Task: estimate the DFT (LDA) result for the (11-20) facet of AsGa4NP2 [P3m1, no. 156] (7.4 Å thin film).
Answer: electron affinity χ 4.32 eV

Task: estimate the DFT (LDA) result for the (1 0 0) facet of Hf3In4 [P4/mbm, no. 127] (15.2 Å thin film).
Answer: average DOS within approximately ±0.2 eV of the Fermi level 1.001 states/eV per atom

Task: estimate the r2SCAN+rVV10 result for Mo-site Sb in MoSSe3W [P-6m2, no. 187] (substituted fraction x = 1/6) (remark: doubtful).
Answer: net magnetic moment of the simulation cell (spin only) 0.360 μB and highest spin magnetic moment among all atomic sites 0.147 μB

Q: What does WC give for the (111) surface of Fe3Ge [Pm-3m] (8.3 Å film) (remark: doubtful: it includes the strain energy of another functional's geometry)?
A: The E_surf is 1.83 J m-2.

Task: estimate the DFT (PBEsol) result for a neutral O-site vacancy (next to 1 Ti) in O9Pb3TiZr2 [P3m1, no. 156] (30-atom supercell).
Answer: theoretical largest eigenvalue gap in the neighborhood of the Fermi level 1.443 eV and theoretical energy gap between occupied and unoccupied states 0.706 eV

Task: estimate the DFT (PBEsol) result for Ru5Sc6Sn [C2/m, no. 12].
Answer: average DOS within approximately ±0.4 eV of the Fermi level 0.439 states/eV per atom

Q: What does hybrid DFT (HSE06) give for the (11-20) surface of PtPd3 [P-6m2] (8.2 Å film) (remark: doubtful)?
A: The average DOS within approximately ±0.2 eV of the Fermi level is 1.240 states/eV per atom.

Q: What does PET-MAD-S 1.6 (machine-learned potential) give for Ge substituting for In in La6In2NO [Fm-3m] (1 in 8)?
A: The energy of substitution is 0.17 eV.

Q: What does HSE12s give for the (1 1 0) facet of AgCoZr4 [P4/mmm, no. 123] (6.8 Å thin film) (remark: doubtful: the cells may be in different spin or electronic states, so their differences needn't come from the stated change)?
A: The magnetic moment per atom is 0.11 μ_B/atom.

Task: estimate the hybrid DFT (HSE06) result for the (010) surface of SrPtIn [Pnma] (9.1 Å film) (remark: doubtful: it includes the strain energy of another functional's geometry).
Answer: E_surf 0.80 J m-2

Q: What does DFT (PBEsol) give for Ag8Ti5V [Cmmm, no. 65] (remark: not the ground state)?
A: The magnetic moment per atom is 0.14 μ_B/atom.

Task: estimate the DFT (PBEsol) result for Ta-site Hf in Ba2O6TaTi [Fm-3m, no. 225] (substituted fraction x = 1/4).
Answer: average DOS within approximately ±0.4 eV of the Fermi level 0.197 states/eV per atom